Relaxed structures from a DFT study of these cases:
- interstitial He in Ti5Si3 (P63/mcm)
- a neutral Si vacancy in Ti5Si3 (P63/mcm)
- He trapped at a vacancy of Si in Ti5Si3 (P63/mcm)
- a neutral Ti vacancy in Ti5Si3 (P63/mcm); the lowest of the inequivalent Ti sites
- He trapped at a vacancy of Ti in Ti5Si3 (P63/mcm); the lowest of the inequivalent Ti sites
- He migration by the interstitial mechanism in Ti5Si3 (P63/mcm)

They can include metastable forms, forms that only their symmetry keeps from distorting, and reference structures, such as a clean host or a free molecule. Many lattices were held, and may come from another functional. Learned potentials proposed many of the starting structures, and made any amorphous part.

A supercell (1 He, 54 Si and 90 Ti atoms), relaxed in r2SCAN:
145
Lattice="11.1739 -6.4512 0 0 -12.9025 0 0 0 -15.3383" pbc="T T T"
Ti 10.243 -17.741 -14.063
Si 8.91 -15.432 -14.062
Ti 6.518 -14.517 -14.063
Ti 1.865 -12.903 -14.063
Si 4.531 -12.902 -14.061
Ti 9.315 -12.902 -14.063
Ti 6.519 -11.289 -14.063
Si 1.446 -10.397 -14.062
Si 8.909 -10.374 -14.061
Si 5.184 -8.977 -14.063
Ti 2.753 -8.135 -14.061
Ti 10.243 -8.066 -14.063
Si 0.811 -6.451 -14.063
He 3.727 -6.451 -14.077
Ti 5.67 -6.452 -14.063
Si 8.282 -6.451 -14.061
Ti 2.754 -4.768 -14.06
Si 5.182 -3.927 -14.063
Si 1.448 -2.507 -14.062
Ti 3.72 -10.751 -12.783
Ti 0.003 -8.605 -12.783
Ti 7.452 -8.598 -12.783
Ti 0.003 -4.297 -12.783
Ti 7.451 -4.304 -12.783
Ti 3.721 -2.151 -12.783
Si 9.714 -16.825 -11.502
Si 5.992 -15.428 -11.509
Ti 8.381 -14.515 -11.505
Si 2.919 -12.903 -11.503
Ti 5.586 -12.902 -11.505
Si 10.366 -12.903 -11.509
Ti 0.931 -11.29 -11.499
Ti 8.381 -11.288 -11.505
Si 5.99 -10.375 -11.509
Si 2.267 -8.977 -11.495
Si 9.716 -8.979 -11.502
Ti 4.66 -8.071 -11.464
Ti 1.852 -6.451 -11.464
Si 6.642 -6.452 -11.496
Ti 9.313 -6.451 -11.498
Ti 4.661 -4.829 -11.464
Si 2.266 -3.923 -11.495
Ti 0.93 -1.61 -11.499
Ti 3.727 -15.052 -10.225
Ti 3.726 -10.752 -10.225
Ti 0 -8.6 -10.225
Ti 7.449 -8.602 -10.225
Ti -0.001 -4.302 -10.225
Ti 7.449 -4.3 -10.225
Si 1.46 -10.374 -8.95
Si 1.461 -2.53 -8.95
Ti 10.243 -17.741 -8.946
Si 8.909 -15.431 -8.949
Ti 6.519 -14.515 -8.948
Ti 1.864 -12.903 -8.946
Si 4.533 -12.902 -8.949
Ti 9.311 -12.903 -8.948
Ti 6.52 -11.292 -8.947
Si 8.908 -10.376 -8.949
Si 5.186 -8.982 -8.938
Ti 2.794 -8.065 -8.942
Ti 10.243 -8.066 -8.946
Si 0.804 -6.451 -8.937
Ti 5.588 -6.452 -8.942
Si 8.255 -6.451 -8.95
Ti 2.795 -4.84 -8.942
Si 5.185 -3.921 -8.938
Ti 7.452 -17.203 -7.669
Ti 3.725 -15.05 -7.669
Ti 3.724 -10.755 -7.669
Ti 11.172 -10.75 -7.669
Ti -0.001 -8.603 -7.669
Ti 7.453 -8.602 -7.669
Si 9.715 -16.826 -6.393
Si 5.991 -15.43 -6.392
Ti 8.381 -14.515 -6.394
Si 2.917 -12.903 -6.393
Ti 5.586 -12.902 -6.394
Si 10.368 -12.903 -6.392
Ti 0.932 -11.289 -6.394
Ti 8.381 -11.289 -6.394
Si 5.989 -10.373 -6.392
Si 2.265 -8.98 -6.394
Si 9.716 -8.977 -6.393
Ti 4.656 -8.063 -6.395
Ti 1.862 -6.451 -6.394
Si 6.645 -6.452 -6.394
Ti 9.311 -6.451 -6.394
Ti 4.657 -4.838 -6.395
Si 2.264 -3.921 -6.394
Ti 0.931 -1.612 -6.394
Ti 7.452 -17.203 -5.117
Ti 3.724 -15.05 -5.117
Ti 3.723 -10.755 -5.117
Ti 11.172 -10.75 -5.117
Ti -0.001 -8.604 -5.117
Ti 7.453 -8.601 -5.117
Si 5.187 -8.982 -3.851
Si 0.804 -6.451 -3.85
Si 5.185 -3.921 -3.851
Ti 10.243 -17.741 -3.839
Si 8.909 -15.43 -3.837
Ti 6.519 -14.515 -3.836
Ti 1.864 -12.903 -3.839
Si 4.533 -12.902 -3.836
Ti 9.311 -12.903 -3.836
Ti 6.52 -11.292 -3.836
Si 1.46 -10.374 -3.835
Si 8.908 -10.376 -3.837
Ti 2.794 -8.065 -3.845
Ti 10.243 -8.065 -3.839
Ti 5.588 -6.451 -3.846
Si 8.255 -6.451 -3.835
Ti 2.795 -4.839 -3.845
Si 1.461 -2.53 -3.835
Ti 3.727 -10.752 -2.561
Ti 0.001 -8.6 -2.561
Ti 7.449 -8.603 -2.562
Ti 0 -4.302 -2.561
Ti 7.449 -4.299 -2.562
Ti 3.727 -2.151 -2.561
Si 9.714 -16.825 -1.285
Si 5.992 -15.428 -1.276
Ti 8.381 -14.515 -1.279
Si 2.918 -12.903 -1.285
Ti 5.586 -12.902 -1.278
Si 10.366 -12.903 -1.277
Ti 0.931 -11.29 -1.285
Ti 8.382 -11.288 -1.278
Si 5.991 -10.375 -1.276
Si 2.267 -8.977 -1.29
Si 9.716 -8.978 -1.285
Ti 4.661 -8.072 -1.326
Ti 1.852 -6.45 -1.326
Si 6.642 -6.451 -1.292
Ti 9.313 -6.451 -1.285
Ti 4.662 -4.829 -1.326
Si 2.266 -3.924 -1.289
Ti 0.93 -1.61 -1.285
Ti 3.72 -10.753 -0.003
Ti 0.003 -8.605 -0.003
Ti 7.453 -8.597 -0.003
Ti 0.002 -4.297 -0.003
Ti 7.452 -4.305 -0.003
Ti 3.721 -2.15 -0.003

A supercell (1 He, 53 Si and 90 Ti atoms), relaxed in r2SCAN:
144
Lattice="11.1739 -6.4512 0 0 -12.9025 0 0 0 -15.3383" pbc="T T T"
Ti 0.03 -4.274 -15.332
Ti 3.686 -2.163 -15.332
Ti 10.243 -17.741 -14.062
Si 8.907 -15.428 -14.062
Ti 6.511 -14.527 -14.062
Ti 1.852 -12.896 -14.053
Si 4.527 -12.912 -14.067
Ti 9.325 -12.902 -14.062
Ti 6.525 -11.302 -14.063
Si 1.456 -10.372 -14.065
Si 8.918 -10.377 -14.067
Si 5.189 -8.987 -14.064
Ti 2.797 -8.071 -14.061
Ti 10.242 -8.052 -14.053
Ti 5.59 -6.458 -14.061
Si 0.825 -6.439 -14.085
Si 8.254 -6.447 -14.064
Si 5.163 -3.934 -14.085
Si 1.459 -2.527 -14.076
Ti 2.794 -4.839 -13.896
Ti 3.722 -10.754 -12.784
Ti 0 -8.594 -12.784
Ti 7.452 -8.601 -12.784
Ti 0.008 -4.303 -12.779
Ti 7.442 -4.297 -12.784
Ti 3.722 -2.159 -12.779
Si 9.712 -16.823 -11.509
Si 5.991 -15.426 -11.501
Ti 8.379 -14.512 -11.504
Si 2.915 -12.902 -11.505
Ti 5.582 -12.9 -11.508
Si 10.364 -12.902 -11.501
Ti 0.929 -11.288 -11.506
Ti 8.38 -11.285 -11.509
Si 5.988 -10.371 -11.509
Si 2.264 -8.979 -11.505
Si 9.716 -8.976 -11.505
Ti 4.652 -8.058 -11.51
Ti 1.857 -6.451 -11.507
Si 6.644 -6.45 -11.505
Ti 9.311 -6.449 -11.505
Ti 4.657 -4.834 -11.507
Ti 0.934 -1.618 -11.512
Si 2.263 -3.921 -11.445
Ti 7.45 -17.201 -10.226
Ti 11.171 -15.053 -10.226
Ti 3.73 -15.042 -10.223
Ti 3.724 -10.75 -10.227
Ti 11.161 -10.752 -10.223
Ti 7.448 -8.6 -10.227
Ti 10.24 -17.738 -8.946
Si 8.907 -15.428 -8.948
Ti 6.518 -14.512 -8.946
Ti 1.862 -12.902 -8.947
Si 4.532 -12.895 -8.948
Ti 9.308 -12.9 -8.946
Ti 6.515 -11.284 -8.946
Si 1.458 -10.374 -8.948
Si 8.901 -10.373 -8.949
Si 5.182 -8.975 -8.948
Ti 2.789 -8.064 -8.946
Ti 10.243 -8.064 -8.946
Si 0.8 -6.45 -8.948
Ti 5.589 -6.448 -8.946
Si 8.255 -6.45 -8.948
Ti 2.797 -4.845 -8.946
Si 5.186 -3.919 -8.948
Si 1.461 -2.531 -8.948
Ti 7.45 -17.201 -7.669
Ti 11.171 -15.053 -7.67
Ti 3.731 -15.042 -7.673
Ti 11.161 -10.752 -7.673
Ti 3.724 -10.75 -7.669
Ti 7.448 -8.6 -7.669
Si 2.263 -3.921 -6.45
Si 9.712 -16.822 -6.385
Si 5.991 -15.426 -6.394
Ti 8.379 -14.512 -6.392
Si 2.915 -12.902 -6.391
Ti 5.582 -12.9 -6.389
Si 10.364 -12.902 -6.394
Ti 0.929 -11.288 -6.391
Ti 8.38 -11.285 -6.39
Si 5.988 -10.371 -6.386
Si 2.264 -8.979 -6.39
Si 9.716 -8.976 -6.39
Ti 4.652 -8.058 -6.388
Ti 1.857 -6.451 -6.389
Si 6.644 -6.45 -6.39
Ti 9.311 -6.449 -6.391
Ti 4.657 -4.834 -6.389
Ti 0.934 -1.619 -6.385
Ti 3.722 -10.754 -5.111
Ti 0 -8.593 -5.111
Ti 7.452 -8.601 -5.111
Ti 0.008 -4.303 -5.116
Ti 7.442 -4.297 -5.111
Ti 3.722 -2.159 -5.116
Ti 2.793 -4.838 -4
Ti 10.243 -17.741 -3.835
Si 8.907 -15.428 -3.833
Ti 6.511 -14.527 -3.834
Ti 1.851 -12.895 -3.845
Si 4.527 -12.912 -3.829
Ti 9.325 -12.903 -3.835
Ti 6.525 -11.302 -3.833
Si 1.456 -10.372 -3.831
Si 8.918 -10.377 -3.829
Si 5.188 -8.987 -3.831
Ti 2.797 -8.07 -3.835
Ti 10.242 -8.052 -3.844
Ti 5.59 -6.458 -3.835
Si 0.825 -6.438 -3.808
Si 8.254 -6.447 -3.831
Si 5.163 -3.934 -3.809
Si 1.459 -2.526 -3.818
Ti 3.722 -10.762 -2.557
Ti 0.001 -8.595 -2.557
Ti 7.459 -8.605 -2.557
Ti 0.029 -4.273 -2.563
Ti 7.443 -4.298 -2.557
Ti 3.686 -2.162 -2.563
Si 9.712 -16.822 -1.279
Si 5.958 -15.444 -1.279
Ti 8.374 -14.504 -1.277
Si 2.914 -12.916 -1.279
Ti 5.58 -12.912 -1.277
Si 10.396 -12.882 -1.279
Ti 0.926 -11.301 -1.277
Ti 8.391 -11.288 -1.277
Si 5.993 -10.381 -1.279
Si 2.264 -8.996 -1.278
Si 9.729 -8.982 -1.278
Ti 4.663 -8.077 -1.277
Ti 1.862 -6.503 -1.276
Si 6.659 -6.459 -1.279
Ti 9.324 -6.452 -1.277
Ti 4.702 -4.864 -1.276
He 2.783 -4.816 -1.292
Ti 0.922 -1.597 -1.277
Ti 3.722 -10.762 -0.001
Ti 0.001 -8.595 0
Ti 7.459 -8.604 -0.001
Ti 7.443 -4.298 0

A supercell (1 He, 53 Si and 90 Ti atoms), relaxed in r2SCAN:
144
Lattice="11.1739 -6.4512 0 0 -12.9025 0 0 0 -15.3383" pbc="T T T"
Ti 10.243 -17.741 -14.063
Si 8.907 -15.427 -14.061
Ti 6.512 -14.528 -14.064
Ti 1.853 -12.896 -14.054
Si 4.526 -12.916 -14.078
Ti 9.327 -12.903 -14.065
Ti 6.527 -11.305 -14.067
Si 1.457 -10.373 -14.066
Si 8.923 -10.377 -14.078
Si 5.19 -8.989 -14.063
Ti 2.799 -8.073 -14.06
Ti 10.242 -8.052 -14.053
Ti 5.592 -6.46 -14.061
Si 0.825 -6.442 -14.079
Si 8.255 -6.448 -14.065
Si 5.167 -3.935 -14.079
Si 1.458 -2.524 -14.066
Ti 2.797 -4.844 -13.93
Ti 3.723 -10.757 -12.786
Ti 0 -8.596 -12.784
Ti 7.455 -8.603 -12.786
Ti 0.006 -4.304 -12.784
Ti 7.445 -4.298 -12.784
Ti 3.725 -2.158 -12.784
Si 9.713 -16.823 -11.509
Si 5.992 -15.427 -11.503
Ti 8.379 -14.512 -11.505
Si 2.915 -12.903 -11.505
Ti 5.582 -12.901 -11.514
Si 10.365 -12.902 -11.504
Ti 0.93 -11.289 -11.507
Ti 8.382 -11.285 -11.514
Si 5.989 -10.372 -11.514
Si 2.265 -8.98 -11.506
Si 9.717 -8.976 -11.505
Ti 4.653 -8.059 -11.512
Ti 1.858 -6.452 -11.508
Si 6.645 -6.451 -11.506
Ti 9.312 -6.449 -11.507
Ti 4.659 -4.835 -11.508
Si 2.265 -3.922 -11.461
Ti 0.934 -1.618 -11.51
Ti 7.451 -17.201 -10.227
Ti 11.171 -15.053 -10.227
Ti 3.729 -15.044 -10.226
Ti 3.725 -10.75 -10.229
Ti 11.164 -10.752 -10.226
Ti 7.448 -8.601 -10.229
Si 4.533 -12.895 -8.953
Ti 6.515 -11.284 -8.95
Si 1.458 -10.374 -8.95
Si 8.901 -10.372 -8.954
Si 0.801 -6.45 -8.95
Ti 2.797 -4.844 -8.955
Si 5.186 -3.918 -8.951
Ti 10.241 -17.737 -8.946
Si 8.907 -15.427 -8.948
Ti 6.518 -14.512 -8.948
Ti 1.863 -12.902 -8.947
Ti 9.309 -12.9 -8.948
Si 5.182 -8.975 -8.95
Ti 2.789 -8.064 -8.947
Ti 10.243 -8.064 -8.947
Ti 5.589 -6.447 -8.948
Si 8.256 -6.45 -8.95
Si 1.462 -2.531 -8.946
Ti 7.45 -17.2 -7.67
Ti 11.172 -15.052 -7.67
Ti 3.733 -15.039 -7.676
Ti 11.158 -10.752 -7.676
Ti 3.723 -10.749 -7.671
Ti 7.448 -8.599 -7.671
Si 2.263 -3.918 -6.465
Si 9.712 -16.821 -6.385
Si 5.992 -15.425 -6.396
Ti 8.379 -14.512 -6.393
Si 2.915 -12.901 -6.39
Ti 5.582 -12.899 -6.393
Si 10.363 -12.901 -6.396
Ti 0.929 -11.286 -6.393
Ti 8.38 -11.284 -6.394
Si 5.987 -10.37 -6.391
Si 2.264 -8.977 -6.391
Si 9.715 -8.975 -6.39
Ti 4.652 -8.057 -6.389
Ti 1.857 -6.448 -6.391
Si 6.643 -6.449 -6.391
Ti 9.311 -6.447 -6.392
Ti 4.656 -4.832 -6.392
Ti 0.935 -1.618 -6.385
Ti 3.722 -10.75 -5.113
Ti 0.001 -8.59 -5.111
Ti 7.449 -8.598 -5.113
Ti 0.011 -4.301 -5.12
Ti 7.44 -4.295 -5.111
Ti 3.72 -2.159 -5.12
Ti 2.792 -4.835 -4.032
Ti 10.243 -17.741 -3.835
Si 8.907 -15.427 -3.833
Ti 6.511 -14.524 -3.836
Ti 1.852 -12.893 -3.846
Si 4.529 -12.908 -3.839
Ti 9.324 -12.901 -3.836
Ti 6.523 -11.298 -3.838
Si 1.456 -10.37 -3.832
Si 8.915 -10.376 -3.84
Si 5.187 -8.984 -3.83
Ti 2.798 -8.067 -3.835
Ti 10.241 -8.05 -3.845
Ti 5.589 -6.456 -3.836
Si 0.826 -6.436 -3.801
Si 8.254 -6.446 -3.832
Si 5.162 -3.933 -3.802
Si 1.459 -2.526 -3.811
Ti 3.721 -10.762 -2.558
Ti 0.003 -8.595 -2.555
Ti 7.46 -8.604 -2.558
Ti 0.013 -4.268 -2.568
Ti 7.443 -4.3 -2.555
Ti 3.69 -2.145 -2.569
He 2.788 -4.832 -1.562
Si 9.713 -16.822 -1.28
Si 5.958 -15.444 -1.283
Ti 8.375 -14.504 -1.276
Si 2.914 -12.916 -1.272
Ti 5.58 -12.911 -1.285
Si 10.397 -12.88 -1.284
Ti 0.927 -11.299 -1.278
Ti 8.392 -11.288 -1.285
Si 5.994 -10.382 -1.282
Si 2.265 -8.993 -1.277
Si 9.729 -8.981 -1.271
Ti 4.665 -8.078 -1.279
Ti 1.865 -6.497 -1.259
Si 6.657 -6.458 -1.277
Ti 9.323 -6.452 -1.278
Ti 4.695 -4.864 -1.26
Ti 0.92 -1.593 -1.276
Ti 7.444 -17.199 0.001
Ti 3.723 -10.76 -0.002
Ti -0.001 -8.595 0.001
Ti 7.457 -8.604 -0.002
Ti 0.05 -4.277 0
Ti 3.68 -2.182 -0.001

A supercell (1 He, 54 Si and 89 Ti atoms), relaxed in r2SCAN:
144
Lattice="11.1739 -6.4512 0 0 -12.9025 0 0 0 -15.3383" pbc="T T T"
Ti 7.443 -17.198 -15.337
He 3.726 -15.051 -15.327
Ti 7.45 -8.601 -15.334
Ti 10.251 -17.744 -14.058
Si 8.912 -15.434 -14.062
Ti 6.545 -14.499 -14.051
Ti 1.837 -12.887 -14.052
Si 4.533 -12.888 -14.068
Ti 9.306 -12.906 -14.058
Ti 6.517 -11.282 -14.059
Si 1.462 -10.369 -14.062
Si 8.907 -10.378 -14.062
Si 5.182 -8.975 -14.062
Ti 2.793 -8.056 -14.058
Ti 10.238 -8.069 -14.059
Si 0.801 -6.451 -14.063
Ti 5.594 -6.452 -14.059
Si 8.26 -6.449 -14.062
Ti 2.795 -4.869 -14.051
Si 5.195 -3.93 -14.066
Si 1.448 -2.532 -14.069
Ti 3.724 -15.051 -12.913
Ti 11.169 -10.753 -12.776
Ti 3.726 -10.746 -12.776
Ti 0.001 -8.601 -12.779
Ti 7.45 -8.6 -12.778
Ti 7.454 -4.303 -12.776
Si 9.716 -16.824 -11.499
Si 5.977 -15.423 -11.528
Ti 8.375 -14.513 -11.502
Si 2.92 -12.916 -11.527
Ti 5.582 -12.898 -11.5
Si 10.367 -12.903 -11.499
Ti 0.934 -11.293 -11.502
Ti 8.38 -11.291 -11.503
Si 5.99 -10.371 -11.495
Si 2.265 -8.976 -11.5
Si 9.714 -8.978 -11.496
Ti 4.654 -8.059 -11.503
Si 6.644 -6.452 -11.495
Ti 1.865 -6.446 -11.502
Ti 9.315 -6.45 -11.504
Ti 4.662 -4.834 -11.5
Si 2.277 -3.913 -11.527
Ti 0.93 -1.616 -11.5
Ti 7.441 -17.195 -10.226
Ti 3.726 -15.052 -10.24
Ti 3.723 -10.761 -10.226
Ti 0.001 -8.6 -10.222
Ti 7.45 -8.6 -10.223
Ti 0.01 -4.297 -10.226
Ti 6.515 -14.519 -8.951
Ti 1.869 -12.902 -8.951
Ti 2.792 -4.833 -8.951
Ti 10.241 -17.738 -8.944
Si 8.908 -15.429 -8.947
Si 4.532 -12.908 -8.946
Ti 9.316 -12.901 -8.944
Ti 6.521 -11.293 -8.942
Si 1.459 -10.376 -8.946
Si 8.913 -10.373 -8.948
Si 5.184 -8.983 -8.949
Ti 2.793 -8.067 -8.944
Ti 10.245 -8.06 -8.943
Ti 5.584 -6.451 -8.942
Si 0.809 -6.449 -8.947
Si 8.253 -6.447 -8.948
Si 5.177 -3.92 -8.946
Si 1.467 -2.524 -8.946
Ti 3.725 -15.051 -7.667
Ti 3.725 -10.758 -7.668
Ti 0 -8.6 -7.667
Ti 7.45 -8.6 -7.668
Ti 0.006 -4.297 -7.668
Ti 7.444 -4.296 -7.668
Si 9.71 -16.823 -6.387
Si 5.985 -15.424 -6.389
Ti 8.379 -14.509 -6.394
Si 2.918 -12.909 -6.389
Ti 5.582 -12.901 -6.384
Si 10.371 -12.899 -6.387
Ti 0.929 -11.291 -6.393
Ti 8.383 -11.285 -6.391
Si 5.99 -10.375 -6.388
Si 2.267 -8.981 -6.387
Si 9.717 -8.976 -6.389
Ti 4.657 -8.065 -6.392
Ti 1.866 -6.45 -6.393
Si 6.641 -6.45 -6.389
Ti 9.308 -6.449 -6.391
Ti 4.658 -4.832 -6.384
Si 2.271 -3.918 -6.389
Ti 0.934 -1.615 -6.385
Ti 3.725 -15.052 -5.096
Ti 3.727 -10.761 -5.109
Ti 0.001 -8.6 -5.112
Ti 7.45 -8.6 -5.113
Ti 0.007 -4.293 -5.109
Ti 7.44 -4.297 -5.109
Ti 10.245 -17.744 -3.832
Si 8.911 -15.43 -3.84
Ti 6.519 -14.52 -3.833
Ti 1.868 -12.898 -3.833
Si 4.53 -12.915 -3.809
Ti 9.309 -12.901 -3.832
Ti 6.516 -11.294 -3.832
Si 1.459 -10.373 -3.84
Si 8.907 -10.374 -3.836
Si 5.186 -8.977 -3.836
Ti 2.796 -8.061 -3.832
Ti 10.248 -8.063 -3.833
Si 0.806 -6.451 -3.839
Si 8.257 -6.451 -3.836
Ti 5.585 -6.446 -3.833
Ti 2.789 -4.836 -3.833
Si 5.172 -3.914 -3.809
Si 1.473 -2.521 -3.81
Ti 7.454 -17.203 -2.559
Ti 11.171 -10.754 -2.559
Ti 3.724 -10.747 -2.559
Ti 0.001 -8.6 -2.558
Ti 7.45 -8.6 -2.556
Ti 3.725 -2.15 -2.426
Si 9.716 -16.829 -1.274
Si 6.001 -15.433 -1.266
Ti 8.385 -14.519 -1.277
Si 2.918 -12.89 -1.266
Ti 5.613 -12.886 -1.284
Si 10.364 -12.901 -1.274
Ti 0.934 -11.282 -1.277
Ti 8.374 -11.291 -1.278
Si 5.988 -10.368 -1.273
Si 2.269 -8.974 -1.274
Si 9.712 -8.982 -1.273
Ti 4.656 -8.055 -1.277
Ti 1.856 -6.451 -1.277
Si 6.649 -6.451 -1.273
Ti 9.318 -6.455 -1.278
Ti 4.656 -4.866 -1.283
Si 2.257 -3.929 -1.264
Ti 0.906 -1.596 -1.284
Ti 3.725 -10.759 0.001
Ti 0 -8.601 -0.001
Ti 0.007 -4.296 0.002
